Simulation summary

## orthorhombic ordered Hf₀.₅Zr₀.₅O₂ in Cmmm, phosphorus at an interstitial site
r²SCAN with HSE06 band edges results
remark: a lower state may be missing; a charge may not be stable; the host's gap may be too narrow; the carriers probably lie mostly on the host's atoms
transition level above valence band (-3/-4): 4.62 eV
transition level below conduction band (-3/-4): 0.68 eV
transition level above valence band (-4/-5): 4.76 eV
transition level below conduction band (-4/-5): 0.54 eV

## gas-phase reaction SnH3(OiPr) → SnH3(OH) + propene
transition-state theory on ωB97M-V//PBE0-D3(BJ) results
remark: not checked against measurements
log10 of the high-pressure rate constant in s⁻¹ (200 °C): -14.4
log10 of the high-pressure rate constant in s⁻¹ (300 °C): -9.4
log10 of the high-pressure rate constant in s⁻¹ (400 °C): -6.0

## gaseous CHFI, name: fluoroiodomethyl radical
r²SCAN-D4//ωB97X-D3(BJ) results
remark: not checked against measurements
vertical ionization energy: 8.67 eV
vertical electron affinity: 0.20 eV
adiabatic electron affinity: 1.41 eV
anion vertical detachment energy: 2.40 eV

## amorphous oxide of Ga and Zn in the atomic ratio 1:5, Zn atom (bonded to 5 O; 2.52 Å from the defect) at interstitial H (charge +1; as a hydroxyl; nearest metals Zn at 2.3 Å, Zn at 2.4 Å, Zn at 2.5 Å, Zn at 2.7 Å and Zn at 2.7 Å)
HSE06 on r²SCAN geometries results
remark: such values missed their lab check; a learned potential made the glass; includes a lasting rearrangement of the glass; the sign means little, as η is near 1
quadrupole coupling C_Q of ⁶⁷Zn: 7.5 MHz

## tetragonal ZrO₂ (P42/nmc) whose cation sites are 6.25% Gd and 3.12% Ge and whose O sites are 1.56% vacant for charge compensation, cell and ions relaxed to zero stress, single Zr₂₉Gd₂GeO₆₃ SQS cell
DFT-r2SCAN results
remark: not checked against measurements
mean optical permittivity: 4.98

## CCH₂CH₂C on O-precovered Ir(111) (5.8 O/nm²), supercell area of 1.03 nm²
rev-vdW-DF2 results
shortest bond from adsorbate C to surface Ir: 2.02 Å
longest C-C bond length within the adsorbate: 1.58 Å
C-H bond length within the adsorbate: 1.10 Å

## hexagonal molybdenum phosphide in P-6m2
DFT-r2SCAN results
bulk modulus (uniform strain with no internal relaxation): 233 GPa

## amorphous SiO₂ slab terminated with OH at an areal density of 4.1 nm⁻², etch step (*O)3SiF + SF4(g) → (*O)2SiF2 + *OSF3 (SF4 breaking the Si-O back bond), at the Si atom initially bonded to one F (1.58 Å) and three O (1.60, 1.61, 1.63 Å), 1.60 Å bond cleaved, 1.45 nm² surface cell
r²SCAN+rVV10 results
remark: one patch of a glass that a learned potential made; one site of one small amorphous model; the reference surface relaxed to a lower form; the surface is metastable, as it has a lower form
zero-point correction to the activation barrier (from the adsorbed state): 0.00 eV
zero-point correction to the transition-state energy (relative to the separated reactants): 0.02 eV
zero-point correction to the adsorption energy before reaction: 0.02 eV
zero-point correction to the reaction energy (from the separated reactants to the product): 0.02 eV

## gaseous In(SiH3)3, name: tris(silyl)indium
CCSD(T)//ωB97X-D3(BJ) results
remark: not checked against measurements
vertical ionization energy: 8.83 eV
adiabatic ionization energy: 8.02 eV
vertical electron affinity: 1.20 eV
adiabatic electron affinity: 1.48 eV
anion vertical detachment energy: 2.04 eV

## reaction HMe-amd* → Me-amd* + H* on Ni-terminated δ-Ni2Si(100) (axes b < a < c), HMe-amd: N,N'-dimethylacetamidine, Me-amd: N,N'-dimethylacetamidinate
r²SCAN+rVV10//rev-vdW-DF2 results
remark: the same calculation in rev-vdW-DF2 missed its lab check
activation barrier from the adsorbed reactant: 0.92 eV
energy of the transition state relative to the gas-phase reactant: -1.31 eV

## SiBrCl* → SiCl* + Br* on the Si-terminated (10-11) surface of hexagonal MoSi₂
RPBE//rev-vdW-DF2 results
remark: not checked against measurements; the surface itself rearranges
reaction energy (each species adsorbed separately): -0.45 eV

## interstitial H near the a-HfO₂/a-In₃GaZn₂O₈ interface, a-HfO₂, 2.9 Å from interface 2, 1 O (q = +1) or 2 Hf + 1 Zn (q = -1) neighbors, EF at a-In₃GaZn₂O₈ VBM, chemical potential from the H₂ molecule
HISS results
remark: one site in one model; its depth differs with its charge; not checked against measurements
formation energy (charge -1): 4.73 eV

## GaN in P63mc, Al on Ga's site at the threading mixed (a+c) dislocation, Burgers vector 1/3⟨11-23⟩, line along [0001], glide plane (1-100), lowest core structure found, one defect per 10.4 Å of line
DFT-r2SCAN results
remark: this method missed its lab check in Si; may not be converged with the cell's size
binding energy to the dislocation (positive if they attract, charge 0): 0.12 eV

## bare RuAl (110) substrate, surface Al atom (bonded to 6 Ru and 4 Al, and to Cl of the adsorbate; level with the adsorbate-free surface's top heavy atom) beside reacted TiCl4 (split into Cl3Ti (on Al and Ru) and Cl (on Al and Ru)), surface concentration Γ = 1.00 nm⁻²
r²SCAN on r²SCAN+rVV10 geometries results
remark: other products may be lower
Bader charge of Al (ground state): 1.93 e
Bader charge of Al (with the core hole, counting its charge): 0.61 e

## gas-phase oxidative addition Cu(hfac) + SiH4 → CuH(SiH3)(hfac), hfac: hexafluoroacetylacetonate
PW6B95-D3(BJ)//ωB97X-D3(BJ) results
remark: the same calculation in ωB97M-V missed its lab check on transition metals' reaction enthalpies; a species has a lower, rearranged form; a species is a high-lying triplet, not what would really form
reaction enthalpy at 298 K: 201.9 kJ/mol

## bare CoSi2(111), ending in a Si-Co-Si trilayer, S atom (bonded to 3 Si of the surface) of adsorbed atomic S, coverage 0.91 per nm²
RPBE ΔSCF on r²SCAN+rVV10 geometries results
remark: not checked against measurements; a bond of the surface opens
core-level S 2p3/2 binding-energy shift (relative to S bonded to 2 H in gaseous H2S, after adding the adsorbate-free surface's work function): -3.45 eV

## F adatom defect in free-standing monolayer MoTe₂ (2H phase)
DFT-HSE06 results
remark: such values missed their lab check
transition level above valence band (+1/0): 0.50 eV
transition level below conduction band (+1/0): 1.07 eV
transition level relative to the vacuum level (+1/0): -4.72 eV
transition level above valence band (0/-1): 0.66 eV
transition level below conduction band (0/-1): 0.91 eV
transition level relative to the vacuum level (0/-1): -4.56 eV

## Mo(CO)6 adsorbed on a free monolayer of WSe2, coverage 0.66 per nm², intact
r²SCAN+rVV10 results
net Bader charge on the adsorbate: -0.04 e
vacuum level shift on adsorption: -0.03 eV

## B-tantalum pentoxide in C2/c, titanium at an interstitial site
DD-RSH-CAM results
distance from the Ti atom to its nearest neighbour, O (charge +4): 1.84 Å
distance from the Ti atom to its nearest neighbour, O (charge +3): 1.91 Å
distance from the Ti atom to its nearest neighbour, O (charge +2): 2.00 Å
distance from the Ti atom to its nearest neighbour, O (charge +1): 2.01 Å
distance from the Ti atom to its nearest neighbour, O (charge 0): 2.03 Å

## (100) facet of CoSi, Co/Si-terminated, with adsorbed SiH, supercell area of 1.17 nm²
optB88-vdW//rev-vdW-DF2 results
remark: not checked against measurements; the surface itself rearranges
mean formation energy per adsorbate (13.7 per nm², against SiH4(g) and H2(g)): -0.30 eV
mean formation energy per adsorbate (14.5 per nm², against SiH4(g) and H2(g)): -0.22 eV

## H₂* + Br* → HBr* + H* on an N/Ti-terminated TiN(100) slab
RPBE//rev-vdW-DF2 results
remark: freeing the products takes more than this barrier; a reactant or product has no intact minimum
activation barrier from the separately adsorbed reactants: 1.88 eV

## amorphous In-Ga-Zn oxide (In:Ga:Zn = 5:1:6), H atom (neighbours Zn at 1.77 Å (which has 3 O), Zn at 1.78 Å (5 O), Zn at 1.80 Å (5 O); nearest O at 2.40 and 2.46 Å) at interstitial H (charge 0; as H on metal; nearest metals Zn at 1.8 Å, Zn at 1.8 Å, Zn at 1.8 Å, In at 2.9 Å and Zn at 3.3 Å)
HSE06 on r²SCAN geometries results
remark: a learned potential made the glass; the structure isn't a minimum in HSE06; this form is never the stable one in HSE06
net s spin on the atom (in its PAW sphere): 0.147 electrons

## amorphous oxide with a metal composition of In:Ga:Zn = 3:1:1, O atom (neighbours Ga at 1.88 Å (which has 4 O), In at 2.17 Å (6 O), In at 2.24 Å (6 O), In at 2.38 Å (5 O)), pristine structure from quench run 1, 1 eV line broadening, absolute energy scale set by the measured peak of ZnO
r²SCAN with a full core hole results
remark: such values missed their lab check; a learned potential made the glass
onset of the O K-edge absorption (where the cross-section reaches 0.25 Mb): 532.28 eV
centroid of the O K-edge absorption (over 528 to 548 eV): 538.20 eV
peak energy of the O K-edge absorption (1st of 3 peaks): 533.8 eV
peak energy of the O K-edge absorption (2nd of 3 peaks): 536.6 eV
peak energy of the O K-edge absorption (3rd of 3 peaks): 539.7 eV

## isolated Be⁰–Br⁰ atom pair, lowest-energy state found, classical scattering from the repulsive branch, as a function of c.m. collision energy
scalar-relativistic CCSD(T) results
remark: not checked against measurements
momentum-transfer cross section (at 100 eV): 2.19 Å²
momentum-transfer cross section (at 300 eV): 1.11 Å²
momentum-transfer cross section (at 1000 eV): 0.476 Å²
momentum-transfer cross section (at 3000 eV): 0.181 Å²